Computed values

Compound & Symmetry & System & Method & Remark & Result \\
\hline
ferroelectric Pca2_1 HfO2(111) film sandwiched between Ru(0001) electrodes under short-circuit conditions & - & 6 cation planes thick, hcp Ru strained to fit the film, abrupt single-domain model, polarization counted from cubic fluorite, polarized from bottom to top, with one O vacancy just under cation plane 6 from the bottom (by its place in the cubic fluorite), on a site that is threefold in the bulk, one per 45 Å², neutral cell, planes counted from the interface that the polarization points away from & r2SCAN+rVV10 & not checked against measurements & mean Bader charge per cation in cation plane 1 2.56 e; mean Bader charge per cation in cation plane 2 2.66 e; mean Bader charge per cation in cation plane 3 2.66 e; mean Bader charge per cation in cation plane 4 2.66 e; mean Bader charge per cation in cation plane 5 2.64 e; mean Bader charge per cation in cation plane 6 2.40 e \\
crystalline SeOF2 & - & molecular crystal, space group Pca21, 4 formula units per primitive cell & PBE0-D4//rev-vdW-DF2 & the same calculation in rev-vdW-DF2 missed its lab check on differences between like compounds; the crystal's bond lengths may be wrong, to judge by measurements & electronic sublimation energy (no vibrational corrections) 73.3 kJ mol⁻¹; sublimation enthalpy ΔH_sub at 298 K 68.6 kJ mol⁻¹; static sublimation energy (D4 dispersion term only) 39.5 kJ mol⁻¹ \\
β-Si3N4(0001) with 6.0 NH2 and 6.0 NH per nm² & - & band of the antisymmetric deformation of CH3 bonded to C (mixed with the antisymmetric deformation of CH3 bonded to N; 12 modes per cell) at the reacting site after the step N-H* + Mo(NtBu)2(NMe2)2 → N-Mo(NtBu)2(NMe2)* + HNMe2, 1.5 nm² cell & GGA-PBEsol & not checked against measurements; the product may have lower forms; rough, from few k-points & integrated IR absorption intensity per cell, summed over both in-plane polarisations 61 km/mol \\
transition state of the gas-phase ligand exchange Ni(CH2CHCH2)Cp + GeH4 → NiHCp + GeH3CH2CHCH2 & - & on the triplet potential energy surface & ωB97X-D3(BJ) & - & length of the breaking Ni–C bond 2.13 Å; Ni-C Mayer bond order (breaking bond) 1.05; length of the breaking Ge–H bond 2.03 Å; Ge-H Mayer bond order (breaking bond) 0.27; Ni-H distance (forming bond) 1.58 Å; forming-bond Ni-H Mayer BO 0.66 \\
hafnon (hafnium orthosilicate) & - & P-Ti pair (P_{Si}–Ti_{Hf}), charge -2, spin 1/2, about C1 symmetry, nucleus: Ti with 7 O at 2.05 to 2.55 Å, part of the defect and with the most spin & r2SCAN on HSE06 geometries & not checked against measurements & e²qQ/h of ⁴⁷Ti -40.4 MHz \\
V_Si near the HfSiO4/Si(001) interface & - & HfSiO4/Si(001) interface 1 at the upper face of the Si, 3.1 Å deep in Si, site with Si coordination number 4 & HISS & one site in one model; one charge is only metastable; includes a wider rearrangement of the stack; the defect moves or rebonds away from this site; the same calculation in HSE06 missed its lab check & 0/-1 CTL with respect to the VBM of Si 1.70 eV \\
corundum (aluminum oxide) & - & Ni interstitial (Ni_{i}), spin-polarized, total moment 1 μB at charge state -1 and 0 μB at charge state -2 & HSE & one charge is never the lowest (negative U); from an extrapolated curve; such values missed their lab check & energy released on relaxing charge state -2 from the equilibrium geometry of charge state -1 to its own 2.09 eV \\
clean (110) facet of GaAs & - & etch step F2(g) → F (on 1 As) + F (on 1 Ga) (F2 breaking its F-F bond), computational cell spanning 1.35 nm² in the surface plane & r2SCAN+rVV10 & its k-points omit Γ, so the gap may be too wide & position of the slab's highest filled level prior to reaction, with the vacuum level set to zero -5.54 eV; pre-reaction lowest unoccupied energy level of the slab with respect to vacuum -3.86 eV \\
monoclinic zirconium dioxide & P2_1/c, #14 & Cl-Ga pair (Cl_{O}–Ga_{Zr}), defect charge -1, S = 1/2, O position (3 × Zr, d_avg = 2.09 Å), ~C1 point symmetry & PBEsol on HSE06 geometries & this charge is never the stable one & N↑ − N↓ summed over all Cl atoms 0.01 electrons; N↑ − N↓ summed over all Ga atoms 0.00 electrons; N↑ − N↓ summed over all O atoms 0.31 electrons; N↑ − N↓ summed over all Zr atoms 0.68 electrons \\
HfZrO4 & Pc & W on Hf's site next to interstitial O, polar orthorhombic phase, Hf and Zr in alternate (001) planes, charge +2, at a 3-fold site of O, C1 symmetry, atom: the defect's O, with 1 O, 2 Zr and 1 Hf as neighbours & r²SCAN & - & largest wavenumber from the one-atom partial Hessian (rest of the lattice frozen) 702 cm^-1; Einstein wavenumber along the intermediate principal axis (all other atoms fixed) 551 cm^-1; Einstein-oscillator wavenumber ν̃_E for one atom vibrating along its axis of smallest force constant in an otherwise rigid lattice 302 cm^-1 \\
non-crystalline Si4O5N2 & - & reaction Si-N + H2 → Si-H + H-N of one molecule with one Si-N bond, N bound to 3 Si is displaced from Si with 2 O and 2 N ligands, at a single representative 1.73 Å bond forming Si–N–Si angles of 131° and 131° & transition-state theory on r2SCAN+rVV10 & not checked against measurements; a learned potential made the glass; rough, as the saddle's unstable mode wasn't resolved; the attacked bond doesn't fully break; a higher saddle may lie on the way; no tunnelling or back reaction & log10 of the frequency factor in s⁻¹ at 900 °C, zero-point term included 10.4 \\
SiH3-GeH3 + OH⁻ + N(CH3)4⁺ reaction (aqueous, Si-Ge cleavage, SiGe cluster model) & - & 1 M pre-complexed etchant, +3 explicit H2O, associative route & ωB97M-V/C-PCM//B3LYP-D4 & this method missed its lab check; the change with temperature is unreliable; ωB97M-V's barriers for Ge and SiGe are far above those from measured etch rates & log10 of the per-bond transition state theory rate in s⁻¹ at 80 °C with 1 M preformed etchant complex 5.6 \\
Ru(10-10) surface carrying 2.2 adsorbed bromine atoms per nm², with no termination before adsorption & - & simulation cell with a 0.92 nm² cross-section parallel to the surface & r2SCAN+rVV10 & its electronic state is in doubt; r2SCAN+rVV10's magnetism here may be an artefact & average Bader charge on added Br atoms coordinated to 2 Ru -0.38 e; average Br–Ru bond length of added Br bonded to 2 Ru 2.522 Å \\
the gas-phase protolysis PtF6 + (CH3)2NNH2 → Pt(CH3N(CH3)NH)F5 + HF & - & - & ωB97X-D3(BJ) & - & Pt–F interatomic distance for the bond that reacts in the first reactant 1.82 Å; Pt-F Mayer BO (reacting bond, reactant 1) 0.93; q_Hirshfeld(Pt) in the first reactant 1.05 e; length of the reacting H–N bond in the second reactant 1.01 Å; Mayer bond index for the H-N bond that reacts in the second reactant 0.99 \\
Al(CH3)I2 adsorbed on Al/Cu-terminated η2-CuAl(001) (axes b < c < a) & - & - & detailed balance with unit sticking on RPBE//rev-vdW-DF2 & the same calculation in rev-vdW-DF2 missed its lab check on binding energies & common logarithm of the desorption rate coefficient k_des in s⁻¹ at 200 °C 4.6; common logarithm of the desorption rate coefficient k_des in s⁻¹ at 300 °C 6.8; common logarithm of the desorption rate coefficient k_des in s⁻¹ at 400 °C 8.4 \\
diamond cubic silicon & - & B-Te pair (B_{Si}–Te_{Si}), charge 0, spin 1/2, about Cs symmetry, nucleus: Si with 3 Si at 2.33 to 2.34 Å and 1 Te at 2.66 Å, with the most spin, mean of 2 alike & PBEsol on HSE06 geometries & the cell is far too small for this state; sensitive to the k-mesh; the isotropic part lacks core polarization & isotropic hyperfine constant a(²⁹Si) -6.77 MHz; ²⁹Si anisotropic HFCC A_aniso (A∥ = A_iso + 2A_aniso) -7.07 MHz \\